ZnSeSC2O6F6 (R3) by r²SCAN+D3(BJ) (remark: doubtful) -> directionally averaged hole effective mass (harmonic mean) 2.651 m_0